Simulation summary

KCdAs(100) slab (No. 129), t_film = 9.0 Å
functional: HSE06 hybrid DFT
calculated min. direct gap: 0.842 eV

WCo2 (Fd-3m)
functional: r2SCAN+rVV10
magnetic moment per atom: 1.31 μ_B/atom

PtCuAl3 (No. 156)
functional: r2SCAN meta-GGA
formation energy: -0.67 eV/atom

BaCuGa2(110) slab (No. 63), t_film = 7.8 Å
functional: PET-MAD-S 1.6 (machine-learned potential)
surface energy: 0.93 J m-2

HgCoC4N4S4 (No. 82)
functional: r2SCAN meta-GGA
lattice parameter a: 11.10 Å
c lattice constant: 4.588 Å
experiment: a = 11.105, c = 4.382 Å (tetragonal)

CaZn3Ta4N4O8 (No. 111)
functional: r2SCAN meta-GGA
average electron effective mass: 0.23 m_0

TiCoAs(010) slab (No. 62), t_film = 5.5 Å
functional: GGA-PBEsol
DOS within ~0.2 eV of EF: 1.187 states/eV per atom

RbHgF2Br (P21/m)
functional: PET-MAD-S 1.6 (machine-learned potential)
incompressibility: 13 GPa

B19 MoRh (Pmma), (100) surface, 11.0 Å film
functional: r2SCAN meta-GGA
DOS within ~0.2 eV of EF: 0.860 states/eV per atom

Pt2S2SeTe (No. 10)
functional: r2SCAN-L
DOS within ~0.4 eV of EF: 0.205 states/eV per atom

Y3NiLi2Al3 (No. 189)
functional: PET-OMat-S (machine-learned potential)
average volume per atom: 20.2 Å³/atom

Sc3In3Al2N8 (P3m1), neutral Al interstitial, 32-atom cell
functional: HSE06 hybrid DFT
calculated largest gap near EF: 1.158 eV
calculated gap between the highest occupied and lowest unoccupied levels: 0.000 eV

Ti4Ga5Sn (P4/m), (110) surface, 4.5 Å film
functional: HSE06 hybrid DFT
calculated bandgap: 0.00 eV

Ba4Mg2RhCu (No. 187), neutral Rh_Mg (next to 3 Rh), 32-site supercell, all Δμ = 0 relative to the elemental phases
functional: HSE06 hybrid DFT
remark: doubtful: it includes the strain energy of another functional's geometry
formation enthalpy: 0.27 eV

Nb6Mo5Rh (Immm), (001) surface, 13.5 Å film
functional: r2SCAN meta-GGA
mean NN distance: 2.728 Å
distance between the top and bottom atomic planes of the slab: 11.24 Å
shortest interatomic distance: 2.687 Å

CaAl2Si2 (No. 194), As_Si, 1 of 12 replaced
functional: DFT-LDA
remark: doubtful: it includes the strain energy of another functional's geometry
substitution energy E_sub: -1.01 eV

W2B (I4/mcm), Zn substituting for W, 1 in 16
functional: r2SCAN meta-GGA
DOS within ~0.4 eV of EF: 0.454 states/eV per atom

β-Cu2V2O7 (C2/c)
functional: HSE06 hybrid DFT
remark: not the ground state
magnetic moment per atom: 0.18 μ_B/atom

In2Ga4Te3SSe2 (Cm)
functional: DFT-LDA
remark: doubtful: it includes the strain energy of another functional's geometry
mixing energy relative to InGa2Te2Se and InGa2S2Se in the Cm structure: 13.84 meV atom⁻¹

TaSn2S4Se2, Te_S (next to 3 Sn) in a sheet, 1 of 12 replaced
functional: WC
DOS within ~0.4 eV of EF: 0.265 states/eV per atom

Si5CGe4 (No. 1), As_Ge (site 4 of 4), 1 of 12 replaced
functional: GGA-PBEsol
DOS within ~0.4 eV of EF: 0.112 states/eV per atom

Sr2ZnIn2 (C2/m)
functional: BEEF-vdW
DOS within ~0.4 eV of EF: 0.677 states/eV per atom

Sn12GeSiO16 (No. 156), neutral Vac_O (site 6 of 8), 30-site supercell, all Δμ = 0 relative to the elemental phases
functional: TPSS
remark: doubtful: it includes the strain energy of another functional's geometry
formation enthalpy: 3.67 eV

HfTi5C3 (No. 12), neutral Vac_Hf, 36-site supercell, all Δμ = 0 relative to the elemental phases
functional: HSE06 hybrid DFT
remark: doubtful: it includes the strain energy of another functional's geometry
formation enthalpy: 5.22 eV